r2SCAN meta-GGA run on ordered MgSe₀.₂Te₀.₈ (No. 119), cell parameters taken from Mg₅STe₄ finished: static dielectric constant = 7
GGA-PBEsol run on PbZrCaO₅ (No. 2) finished: static dielectric constant = 35
r2SCAN meta-GGA run on CaSbO₂Cl (No. 11), (001) in-plane biaxial strain of +1% finished: static dielectric constant = 14
r2SCAN meta-GGA run on Zn2PN3 (Cmc21) finished: static dielectric constant = 10
N12 run on Be2Si2P3Bi (C2) (remark: doubtful) finished: static dielectric constant = 13
r2SCAN meta-GGA run on SrO₂ (No. 63), (001) in-plane biaxial strain of +1% finished: static dielectric constant = 7
GGA-PBEsol run on Cs₂GeF₂Cl₄ (No. 139), (001) in-plane biaxial strain of +1% finished: static dielectric constant = 7
r²SCAN+D3(BJ)-ATM run on Ba2GaNbO6 (Fm-3m), +1.5% biaxial strain in the (111) plane finished: static dielectric constant = 39
r²SCAN+D3(BJ)-ATM run on post-perovskite SnCaO₃, uniaxial strain ∥ [100]: -2% finished: static dielectric constant = 12; vs observed: unstrained SnCaO3 (perovskite, Pnma): static permittivity = 14 (ceramic, 293 K, at 1 MHz)
r2SCAN meta-GGA run on TiLa₂BaO₆ (No. 146) finished: static dielectric constant = 26
GGA-PBEsol run on scheelite-type BaMoO4 (I41/a), +1.5% biaxial strain in the (001) plane finished: static dielectric constant = 10; vs observed: unstrained BaMoO4 (I41/a): static permittivity = 9.3 (ceramic, microwave frequency)
r2SCAN meta-GGA run on SnHfO₄ (No. 15), (100) in-plane biaxial strain of +1.5% finished: static dielectric constant = 22
GGA-PBEsol run on Cs2NaTaTe4 (I-42m) (remark: doubtful) finished: static dielectric constant = 9
GGA-PBEsol run on In₂CaS₄ (No. 66) finished: static dielectric constant = 14
r²SCAN+D3(BJ) run on Y₂TeH₄ (No. 166) finished: static dielectric constant = 17
r2SCAN meta-GGA run on KGe₂H₃O₅ (No. 1) finished: static dielectric constant = 7
r2SCAN meta-GGA run on Cd2GeSiAs4 (I-4) (remark: doubtful) finished: static dielectric constant = 15
r2SCAN meta-GGA run on Al₂CdSeTe₃ (No. 1), uniaxial strain ∥ [010]: +1.5% finished: static dielectric constant = 9
GGA-PBEsol run on ordered Rb₀.₅K₀.₅TlS (No. 6) finished: static dielectric constant = 10
GGA-PBEsol run on ordered Mg₀.₂₅Cd₀.₇₅Se₀.₂₅Te₀.₇₅ (No. 25), uniaxial strain ∥ [010]: -2% (remark: doubtful) finished: static dielectric constant = 11
SG4 run on Mg₂CaSe₃ (No. 71) finished: static dielectric constant = 18
GGA-PBEsol run on Mg3SeTe2 (I-4m2) finished: static dielectric constant = 8
GGA-PBEsol run on CsNbCl6 (R-3), at 8 GPa finished: static dielectric constant = 9
r2SCAN meta-GGA run on ordered RbLaS₀.₅Se₁.₅ (No. 156) finished: static dielectric constant = 12